clean Ge(001)-(2×1) under −1.5% biaxial strain, reaction BH3(g) → BH2* + H* (dissociative adsorption) at the two atoms of one dimer (bare Ge and bare Ge), surface cell area 2.48 nm² / r²SCAN+rVV10 (remark: other bonds change too) / length of the new B-Ge bond in the product: 1.99 Å / length of the new H-Ge bond in the product: 1.55 Å
clean silicon(001)-2×1 with its top two layers of germanium, reaction BH3(g) → BH2* + H* (dissociative adsorption) at the two atoms of one dimer (bare Ge and bare Ge), surface cell area 2.36 nm² / r²SCAN+rVV10 / length of the new B-Ge bond in the product: 1.98 Å / length of the new H-Ge bond in the product: 1.55 Å